First-principles data

clean Mo(110), N atom (bonded to 2 C and Zr) of intact adsorbed Zr(NEtMe)4, coverage 0.65 × 10¹⁴ cm⁻² by r2SCAN ΔSCF on r2SCAN+rVV10 geometries (remark: not checked against measurements; the hole is probably overscreened in this small cell; a charge-transfer final state, so the main line may lie higher) => core-level N 1s binding-energy shift (relative to N bonded to 2 C and Zr in gaseous Zr(NEtMe)4, after adding the adsorbate-free surface's work function) 0.02 eV, final-state (screening) part of the N 1s shift (relative to N bonded to 2 C and Zr in gaseous Zr(NEtMe)4, after adding the adsorbate-free surface's work function) -1.61 eV
4H-SiC(0001) with each outermost Si capped by one OH, N atom (bonded to 2 C and Zr; accepting an H bond from O; one of 4 alike) of intact adsorbed Zr(NMe2)4, coverage 1.02 × 10¹⁴ cm⁻² by r2SCAN ΔSCF on r2SCAN+rVV10 geometries (remark: not checked against measurements; an idealized termination; at best metastable, as a reacted form is lower) => N 1s XPS chemical shift referenced to nitrogen bonded to 2 C and Zr in gaseous tetrakis(dimethylamido)zirconium(IV) -0.21 eV, initial-state contribution to the N 1s core-level shift relative to N bonded to 2 C and Zr in gas-phase Zr(NMe2)4 0.75 eV, final-state effect in the N 1s core-level binding energy shift with respect to N coordinated to 2 C and Zr in gas-phase TDMAZ -0.96 eV
hydroxylated monoclinic HfO₂ (1̄11) facet with 2.3 terminal OH and 2.3 μ-OH groups per nm², N atom (in C4H12GaN2; bonded to 2 C and Ga, and to Hf of the surface; one of 2 alike) of the adsorbed product of the step O-H* + Ga(NMe2)3 → O-Ga(NMe2)2* + HNMe2, coverage 0.76 × 10¹⁴ cm⁻² by HSE06 ΔSCF on r2SCAN+rVV10 geometries (remark: not checked against measurements; the product may have lower forms) => core-level N 1s binding-energy shift (relative to N bonded to 2 C and Ga in gaseous Ga(NMe2)3) 0.11 eV
clean Al(111), N atom (in C6H18N3Sn; bonded to 2 C and Sn, and to Al of the surface; one of 2 alike) of reacted Sn(NMe2)4 (split into C6H18N3Sn (on Al) and C2H6N (on Al)), coverage 0.91 × 10¹⁴ cm⁻² by r2SCAN ΔSCF on r2SCAN+rVV10 geometries (remark: not checked against measurements; other products may be lower) => work-function-corrected N 1s binding energy shift (adsorbate-free surface Φ added) from N bonded to 2 C and Sn in tetrakis(dimethylamido)tin(IV) vapour -1.24 eV, initial-state ΔBE of N 1s (reference: N bonded to 2 C and Sn in Sn(NMe2)4 vapor, work function of the adsorbate-free surface added) 0.91 eV, final-state (screening) part of the N 1s shift (relative to N bonded to 2 C and Sn in gaseous Sn(NMe2)4, after adding the adsorbate-free surface's work function) -2.15 eV
Si₃N₄/Al₀.₂₅Ga₀.₇₅N stack with interfaces on the polar Al₀.₂₅Ga₀.₇₅N faces, N atom (bonded to 3 Si at 1.70 to 1.86 Å; 1.9 Å from the defect's centre; 3.6 Å into the amorphous Si3N4 from the interface at the N face (000-1) of Al0.25Ga0.75N) at a Si dangling bond (backed by three N) (charge -1; 5.2 Å into the amorphous Si3N4 from the interface at the N face (000-1) of Al0.25Ga0.75N) in a stack by HSE06 ΔSCF (remark: atoms' shifts narrowly missed their lab check; one small model of the interface) => N 1s core-level shift relative to the same atom in the defect-free structure -1.37 eV
β-Si3N4 [P63/m], Mg on Si's site next to Mg on Si's site, charge -2, atom: N with 1 N at 1.58 Å, 1 Si at 1.76 Å and 2 Mg at 2.03 to 2.04 Å, 2.0 Å from the defect by r2SCAN ΔSCF (remark: such values missed their lab check) => N 1s binding energy shift with respect to the corresponding site in the pristine bulk -0.29 eV, N 1s binding energy minus its site-averaged value in the defect-free lattice -0.60 eV, initial-state term of ΔEB(N 1s) (defective minus perfect crystal, same site) -0.08 eV, core-hole screening component of the nitrogen 1s XPS chemical shift vs. the same crystallographic site in the defect-free crystal -0.21 eV
pseudomorphic Al0.25Ga0.75N on GaN(0001), N atom (bonded to 4 Ga at 1.86 to 2.01 Å; 3.2 Å from the defect's centre; 6.1 Å into the GaN from the interface at the N face (000-1) of GaN) at an N vacancy (charge +3; 6.2 Å into the GaN from the interface at the N face (000-1) of GaN) in a stack by r2SCAN ΔSCF on HSE06 geometries (remark: atoms' shifts narrowly missed their lab check; one small model of the interface; the alloy is an ordered stand-in) => N 1s binding energy minus its average over interior sites of the GaN without the defect 1.22 eV
α-cristobalite SiO₂(101) surface with 4.9 single silanol groups per nm², N atom (in a molecule with no bond to the surface; bonded to 2 H and N; accepting an H bond from O) of intact adsorbed tBuNHNH2, coverage 0.61 × 10¹⁴ cm⁻² by PBEsol ΔSCF on r2SCAN+rVV10 geometries (remark: not checked against measurements) => core-level N 1s binding-energy shift (relative to N bonded to 2 H and N in gaseous tBuNHNH2) 0.71 eV